Calculated properties

Compound	Symmetry	Case	Functional	Remark	Bulk elastic modulus [GPa]
CoFe7	Fm-3m	-	PET-OMat-S (machine-learned potential)	-	62
LiZrPdTl	P-43m	-	MACE-MPA-0 (machine-learned potential)	-	78
LaAgAuGa2	P4/nmm	-	rVV10	-	76
kesterite CZSiS	-	with the lattice vectors of Cu2ZnGeS4	DFT-HSE06	-	67
BaCu2Se4	I41/a	-	MACE-MPA-0 (machine-learned potential)	-	39
Mn5Co	Amm2	-	SevenNet-0 (machine-learned potential)	-	225
ZrSi5N8	I-4	-	GFN1-xTB (tight binding)	doubtful: the cell is unstable against strain in DFT	194
NiCu6Zn	P4/mmm	-	SevenNet-0 (machine-learned potential)	-	138
Hf2ZrGe2	P4/mbm	-	DFT-PBEsol	-	139
Cs3RbSe2	I-42d	-	SevenNet-0+D3(BJ) (machine-learned potential)	-	14
CaYLi2In2	P-3m1	-	PET-OMat-S (machine-learned potential)	-	31
MoIrAu	P21/m	-	DFT-HSE06	-	278
Y3ScGa4O12	Pm	-	DFT-r2SCAN	-	202
Pd3Si	Pm-3m	-	DFT-HSE06	-	194
Zr3Se2	I4/mmm	-	HSE06+D3(BJ)	-	106
MgZr4InC2	P-6m2	-	PET-OMat-S (machine-learned potential)	-	93
MoC	P63/mmc	-	DFT-r2SCAN	-	354
ordered In0.8Al0.2P0.2As0.8	Cm	-	SevenNet-l3i5+D3(BJ) (machine-learned potential)	-	57
Ti2Mo5Co	Pmmm	-	DFT-PBEsol	-	231
CoRuNi2Si4	P4mm	-	PET-OMat-S (machine-learned potential)	-	192
HfPtGe	P-62m	-	PET-MAD-S 1.6 (machine-learned potential)	doubtful: the cell is unstable against strain in DFT	164
Co4ZnIn3	P4/mmm	-	DFT-r2SCAN	-	160
ordered In0.6Ga0.4As0.2Sb0.8	Imm2	-	PET-MAD-S 1.6 (machine-learned potential)	-	47
AgMg5	I4/mcm	with the lattice vectors of AgCd5	DFT-r2SCAN	-	46
Re2SiGe	P21	-	DFT-r2SCAN	-	245
TaMo	Fd-3m	-	rev-vdW-DF2	-	232
MoPd3	P63/mmc	-	DFT-HSE06	-	229
Ca3Ta2O3S4	P63	-	SevenNet-0 (machine-learned potential)	-	53
Sc5In3	C2/m	-	MACE-MPA-0 (machine-learned potential)	doubtful	63
MnFe6Ge	P-6m2	-	SevenNet-0 (machine-learned potential)	-	108
C5H8BrIN2OS	P-1	-	r²SCAN+D3(BJ)	-	12
TaCoNiAl5	Pmm2	with the lattice vectors of TaNbNiAl5	DFT-r2SCAN	-	97